Task: estimate the PBEsol result for TiVGe4(110) surface (F222) (8.5 Å film).
Answer: DOS near EF (about ±0.2 eV) 0.626 states/eV per atom, degree of spin polarisation around EF 9.81 % and maximum local spin moment 1.207 μB

Task: estimate the PBEsol result for GeSi2N4 (R3m).
Answer: computed width of the largest electronic gap close to EF 2.519 eV and computed ε(lowest unoccupied) − ε(highest occupied) 2.519 eV

Task: estimate the PBEsol result for a substitutional C impurity at the N site in w-aluminum nitride (under -0.5% of biaxial strain in the (0001) plane, 5.56% C).
Answer: maximum local spin moment 0.278 μB

Task: estimate the HSE06@PBE result for InGaN2(100) surface (Pmn2_1) (10.2 Å film).
Answer: E_vac − E_VBM 6.2 eV

Q: What does PBE+D3(BJ) give for AlBNSb (P-6m2)?
A: The computed band gap Eg is 0.0 eV.

Q: What does PBE give for In2AlAs3(11-20) surface (P3m1) (6.4 Å film)?
A: The computed minimum direct energy gap is 0.763 eV.

Task: estimate the LDA result for a sheet of MoSSe (P-3m1) (3 layers) (remark: doubtful).
Answer: E_vac − E_VBM 4.7 eV

Task: estimate the SevenNet-l3i5 (machine-learned potential) result for a neutral missing Au atom in K5AuPAs (P6_3mc) (32-atom cell, from the pure elements).
Answer: E_form 2.1 eV

Q: What does optB88-vdW give for a neutral missing Sc atom (site 2 of 2) in Sc4InN5 (R-3m) (30-atom cell) (remark: doubtful: the moment doesn't fit the electron count, so bands are partly filled on this k-mesh)?
A: The net spin magnetisation per cell is 1.297 μB and the maximum local spin moment is 0.141 μB.

Q: What does PBE give for rock salt yttrium nitride(001) surface (Fm-3m) (12.3 Å film)?
A: The surface energy is 1.0 J/m².

Q: What does PBEsol give for zinc blende tantalum carbide(110) surface (15.3 Å film)?
A: The mean nearest-neighbour (NN) spacing is 2.049 Å, the height difference between the highest and lowest nuclei in the film is 13.68 Å and the shortest interatomic distance d_min is 2.008 Å.

Task: estimate the LDA result for a sheet of Li3AlGa2S6 (C2) (1 layer).
Answer: electron affinity 4.4 eV